When NaO3P (R-3c) (-3% equibiaxial strain in (0001)) is calculated with DFT (PBE), the strain energy is 6.571 meV/atom and the ⟨σ∥⟩ (tension positive) is -2.349 GPa.
We ran DFT (PBE) on MgO4Zn3 (Amm2) (under uniaxial strain of -2% in the [010] direction) and found that its atomic volume is 13 Å3/atom.